Calculated properties

Compound, Space group, Theory, Result
Cd1 S1 Se4 Zn4, No. 44, DFT-r2SCAN, DOS effective mass md* of the conduction band 0.13 m_e; CB effective density of states at room temperature 1.2e+18 per cm³; energy distance from the lowest conduction band to the next 1.93 eV; effective mass of holes 0.71 m_e; hole DOS effective mass 1.3 m_e; effective valence band density of states (300 K) 3.9e+19 per cm³
Cu2CdSiS4, Pmn21, DFT-r2SCAN, DOS effective mass md* of the conduction band 0.24 m_e; CB effective density of states at room temperature 2.9e+18 per cm³; energy distance from the lowest conduction band to the next 0.63 eV; effective mass of holes 1.2 m_e; hole DOS effective mass 1.4 m_e; effective valence band density of states (300 K) 4.1e+19 per cm³
BaLuGe4N7, P63mc, DFT-r2SCAN, DOS effective mass md* of the conduction band 0.26 m_e; CB effective density of states at room temperature 3.3e+18 per cm³; energy distance from the lowest conduction band to the next 0.63 eV; effective mass of holes 2.4 m_e; hole DOS effective mass 8.0 m_e; effective valence band density of states (300 K) 5.7e+20 per cm³
C20H14O10Zn, No. 2, r2SCAN+rVV10, DOS effective mass md* of the conduction band 7.2 m_e; CB effective density of states at room temperature 4.9e+20 per cm³; energy distance from the lowest conduction band to the next 0.32 eV; effective mass of holes 8.4 m_e; hole DOS effective mass 11 m_e; effective valence band density of states (300 K) 9.8e+20 per cm³
potassium zinc manganese chloride K2ZnMnCl6, No. 148, r2SCAN+U, DOS effective mass md* of the conduction band 0.43 m_e; CB effective density of states at room temperature 7e+18 per cm³; energy difference from the first conduction band to the next with the same spin 0.92 eV; effective mass of holes 0.86 m_e; hole DOS effective mass 1.8 m_e; effective valence band density of states (300 K) 6.1e+19 per cm³
Fr2AmF6, P-3m1, DFT-r2SCAN, DOS effective mass md* of the conduction band 18 m_e; CB effective density of states at room temperature 1.9e+21 per cm³; energy difference from the first conduction band to the next with the same spin 0.08 eV; ΔE from CBM to opposite-spin CBM 1.90 eV; hole DOS effective mass 18 m_e; effective valence band density of states (300 K) 2e+21 per cm³
Sr3Fe2O4Cl2, I4/mmm, r2SCAN+U, DOS effective mass md* of the conduction band 4.9 m_e; CB effective density of states at room temperature 2.7e+20 per cm³; energy difference from the first conduction band to the next with the same spin 0.02 eV; effective mass of holes 1.5 m_e; hole DOS effective mass 5.3 m_e; effective valence band density of states (300 K) 3.1e+20 per cm³
NaBa3RuO6, R-3c, DFT-r2SCAN, DOS effective mass md* of the conduction band 18 m_e; CB effective density of states at room temperature 1.9e+21 per cm³; energy difference from the first conduction band to the next with the same spin 0.00 eV; effective mass of holes 16 m_e; hole DOS effective mass 20 m_e; effective valence band density of states (300 K) 2.3e+21 per cm³
TmAgTe2, P-3m1, r2SCAN+rVV10, DOS effective mass md* of the conduction band 1.9 m_e; CB effective density of states at room temperature 6.5e+19 per cm³; energy distance from the lowest conduction band to the next 1.23 eV; effective mass of holes 0.29 m_e; hole DOS effective mass 0.64 m_e; effective valence band density of states (300 K) 1.3e+19 per cm³
C13H18N2O7, P1, r2SCAN+rVV10, DOS effective mass md* of the conduction band 22 m_e; CB effective density of states at room temperature 2.6e+21 per cm³; energy distance from the lowest conduction band to the next 0.95 eV; effective mass of holes 13 m_e; hole DOS effective mass 12 m_e; effective valence band density of states (300 K) 1e+21 per cm³
lanthanum manganese tin selenide La2MnSnSe5, No. 36, r2SCAN+rVV10, DOS effective mass md* of the conduction band 1.3 m_e; CB effective density of states at room temperature 3.8e+19 per cm³; energy difference from the first conduction band to the next with the same spin 0.39 eV; effective mass of holes 0.90 m_e; hole DOS effective mass 1.1 m_e; effective valence band density of states (300 K) 3.1e+19 per cm³
C22H32MnN12O10, No. 2, r2SCAN+rVV10, DOS effective mass md* of the conduction band 18 m_e; CB effective density of states at room temperature 1.9e+21 per cm³; energy difference from the first conduction band to the next with the same spin 0.56 eV; ΔE from CBM to opposite-spin CBM 0.00 eV; hole DOS effective mass 9.6 m_e; effective valence band density of states (300 K) 7.4e+20 per cm³